Simulation summary

Q: What does PBEsol + Boltzmann transport with a constant relaxation time give for CaCd2 [Imma, #74] (structure optimized with r2SCAN, axes chosen so that c > b > a) (remark: the same calculation in r2SCAN missed its lab check on Hall coefficients for a constant mean free path; a component's sign depends on the scattering that is assumed)?
A: The ordinary weak-field Hall coefficient at 295 K (negative if electron-like) (field along a) is 0.393 ×10⁻¹⁰ m³/C, the ordinary weak-field Hall coefficient at 295 K (negative if electron-like) (field along b) is 2.80 ×10⁻¹⁰ m³/C, the ordinary weak-field Hall coefficient at 295 K (negative if electron-like) (field along c) is 0.006 ×10⁻¹⁰ m³/C and the ordinary weak-field Hall coefficient at 295 K (negative if electron-like) (averaged over directions) is 1.07 ×10⁻¹⁰ m³/C.

Q: What does PBEsol + Boltzmann transport with a constant mean free path give for Sc2RuIn [P4/mmm, #123] (at the r2SCAN equilibrium geometry) (remark: the same calculation in r2SCAN missed its lab check)?
A: The ordinary weak-field Hall coefficient at 295 K (negative if electron-like) (field along a) is 3.22 ×10⁻¹⁰ m³/C, the ordinary weak-field Hall coefficient at 295 K (negative if electron-like) (field along c) is 8.68 ×10⁻¹⁰ m³/C and the ordinary weak-field Hall coefficient at 295 K (negative if electron-like) (averaged over directions) is 5.04 ×10⁻¹⁰ m³/C.

Task: estimate the LAK + Boltzmann transport with a constant mean free path result for La3GaBr3 [Pm-3m, #221] (at the r2SCAN equilibrium geometry) (remark: the same calculation in r2SCAN missed its lab check; without dispersion, so weakly bound layers or chains may lie too far apart).
Answer: ordinary weak-field Hall coefficient at 295 K (negative if electron-like) -11.2 ×10⁻¹⁰ m³/C

Q: What does LAK + Boltzmann transport with a constant mean free path give for Cu5Sn2S7 [C2] (r2SCAN structure, axes b < c < a) (remark: the same calculation in r2SCAN missed its lab check)?
A: The ordinary weak-field Hall coefficient at 295 K (negative if electron-like) (averaged over directions) is 12.1 ×10⁻¹⁰ m³/C.

Q: What does LAK + Boltzmann transport with a constant relaxation time give for LaPd2As2 [I4/mmm, #139] (at the r2SCAN equilibrium geometry) (remark: the same calculation in r2SCAN missed its lab check on Hall coefficients for a constant mean free path)?
A: The ordinary weak-field Hall coefficient at 295 K (negative if electron-like) (field along a) is 1.64 ×10⁻¹⁰ m³/C, the ordinary weak-field Hall coefficient at 295 K (negative if electron-like) (field along c) is 0.794 ×10⁻¹⁰ m³/C and the ordinary weak-field Hall coefficient at 295 K (negative if electron-like) (averaged over directions) is 1.36 ×10⁻¹⁰ m³/C.

Task: estimate the LAK + Boltzmann transport with a constant mean free path result for Y2B3C2 [Cmmm, #65] (structure optimized with r2SCAN, axes chosen so that b > c > a) (remark: the same calculation in r2SCAN missed its lab check; a component's sign depends on the scattering that is assumed).
Answer: ordinary weak-field Hall coefficient at 295 K (negative if electron-like) (field along a) -1.04 ×10⁻¹⁰ m³/C, ordinary weak-field Hall coefficient at 295 K (negative if electron-like) (field along b) -1.67 ×10⁻¹⁰ m³/C, ordinary weak-field Hall coefficient at 295 K (negative if electron-like) (field along c) 2.55 ×10⁻¹⁰ m³/C and ordinary weak-field Hall coefficient at 295 K (negative if electron-like) (averaged over directions) -0.054 ×10⁻¹⁰ m³/C

Q: What does PBEsol + Boltzmann transport with a constant relaxation time give for CaZnPb [P63/mmc, #194] (at the r2SCAN equilibrium geometry) (remark: the same calculation in r2SCAN missed its lab check on Hall coefficients for a constant mean free path; the mean Hall coefficient's sign depends on the scattering that is assumed; so anisotropic that a polycrystal's value can lie far from the mean)?
A: The ordinary weak-field Hall coefficient at 295 K (negative if electron-like) (field along a) is -1.47 ×10⁻¹⁰ m³/C, the ordinary weak-field Hall coefficient at 295 K (negative if electron-like) (field along c) is 7.95 ×10⁻¹⁰ m³/C and the ordinary weak-field Hall coefficient at 295 K (negative if electron-like) (averaged over directions) is 1.67 ×10⁻¹⁰ m³/C.

Q: What does r²SCAN + Boltzmann transport with a constant mean free path give for Li2PtGa [F-43m, #216] (at the r2SCAN equilibrium geometry) (remark: this method missed its lab check; the mean Hall coefficient's sign depends on the scattering that is assumed; the bands' parts of the mean Hall coefficient nearly cancel, so unequal scattering could change even its sign)?
A: The ordinary weak-field Hall coefficient at 295 K (negative if electron-like) is -0.272 ×10⁻¹⁰ m³/C.

Q: What does r²SCAN + Boltzmann transport with a constant mean free path give for δ-Ga [R-3m] (r2SCAN structure) (remark: this method missed its lab check; the mean Hall coefficient's sign depends on the scattering that is assumed; the bands' parts of the mean Hall coefficient nearly cancel, so unequal scattering could change even its sign)?
A: The ordinary weak-field Hall coefficient at 295 K (negative if electron-like) (field along a) is -0.347 ×10⁻¹⁰ m³/C, the ordinary weak-field Hall coefficient at 295 K (negative if electron-like) (field along c) is -0.857 ×10⁻¹⁰ m³/C and the ordinary weak-field Hall coefficient at 295 K (negative if electron-like) (averaged over directions) is -0.517 ×10⁻¹⁰ m³/C.

Q: What does HSE06 + Boltzmann transport with a constant relaxation time give for LaRu2Al2B [P4/mmm, #123] (at the r2SCAN equilibrium geometry) (remark: the same calculation in r2SCAN missed its lab check on Hall coefficients for a constant mean free path)?
A: The ordinary weak-field Hall coefficient at 295 K (negative if electron-like) (field along a) is 7.20 ×10⁻¹⁰ m³/C, the ordinary weak-field Hall coefficient at 295 K (negative if electron-like) (field along c) is 0.467 ×10⁻¹⁰ m³/C and the ordinary weak-field Hall coefficient at 295 K (negative if electron-like) (averaged over directions) is 4.96 ×10⁻¹⁰ m³/C.

Q: What does r²SCAN + Boltzmann transport with a constant mean free path give for epsilon-Ti2N [P42/mnm] (r2SCAN structure) (remark: this method missed its lab check; so anisotropic that a polycrystal's value can lie far from the mean)?
A: The ordinary weak-field Hall coefficient at 295 K (negative if electron-like) (field along a) is -2.56 ×10⁻¹⁰ m³/C, the ordinary weak-field Hall coefficient at 295 K (negative if electron-like) (field along c) is 12.1 ×10⁻¹⁰ m³/C and the ordinary weak-field Hall coefficient at 295 K (negative if electron-like) (averaged over directions) is 2.31 ×10⁻¹⁰ m³/C.

Q: What does PBEsol + Boltzmann transport with a constant relaxation time give for CaAu2Si2 [I4/mmm, #139] (at the r2SCAN equilibrium geometry) (remark: the same calculation in r2SCAN missed its lab check on Hall coefficients for a constant mean free path)?
A: The ordinary weak-field Hall coefficient at 295 K (negative if electron-like) (field along a) is -0.082 ×10⁻¹⁰ m³/C, the ordinary weak-field Hall coefficient at 295 K (negative if electron-like) (field along c) is -0.172 ×10⁻¹⁰ m³/C and the ordinary weak-field Hall coefficient at 295 K (negative if electron-like) (averaged over directions) is -0.112 ×10⁻¹⁰ m³/C.

Q: What does PBEsol + Boltzmann transport with a constant relaxation time give for cubic Laves phase ZrNi2 (at the r2SCAN equilibrium geometry) (remark: the same calculation in r2SCAN missed its lab check on Hall coefficients for a constant mean free path; the lattice has imaginary phonons at 295 K in one or more functionals; the mean Hall coefficient's sign depends on the scattering that is assumed)?
A: The ordinary weak-field Hall coefficient at 295 K (negative if electron-like) is 1.60 ×10⁻¹⁰ m³/C.

Task: estimate the PBEsol + Boltzmann transport with a constant relaxation time result for 1T-cobalt ditelluride (at the r2SCAN equilibrium geometry) (remark: the same calculation in r2SCAN missed its lab check on Hall coefficients for a constant mean free path; without dispersion, so weakly bound layers or chains may lie too far apart; so anisotropic that a polycrystal's value can lie far from the mean).
Answer: ordinary weak-field Hall coefficient at 295 K (negative if electron-like) (field along a) 1.68 ×10⁻¹⁰ m³/C, ordinary weak-field Hall coefficient at 295 K (negative if electron-like) (field along c) 2.31 ×10⁻¹⁰ m³/C and ordinary weak-field Hall coefficient at 295 K (negative if electron-like) (averaged over directions) 1.89 ×10⁻¹⁰ m³/C

Q: What does PBEsol + Boltzmann transport with a constant relaxation time give for PdAsSe [P213] (r2SCAN structure) (remark: the same calculation in r2SCAN missed its lab check on Hall coefficients for a constant mean free path; the mean Hall coefficient's sign depends on the scattering that is assumed)?
A: The ordinary weak-field Hall coefficient at 295 K (negative if electron-like) is -1.75 ×10⁻¹⁰ m³/C.

Task: estimate the HSE06 + Boltzmann transport with a constant relaxation time result for Au2HfAl [Fm-3m, #225] (at the r2SCAN equilibrium geometry) (remark: the same calculation in r2SCAN missed its lab check on Hall coefficients for a constant mean free path; the lattice has imaginary phonons at 295 K in one or more functionals).
Answer: ordinary weak-field Hall coefficient at 295 K (negative if electron-like) -3.87 ×10⁻¹⁰ m³/C